DFT results

1. HfPtCu2 [P4/mmm]: SevenNet-l3i5 (machine-learned potential) enthalpy of formation -0.42 eV/atom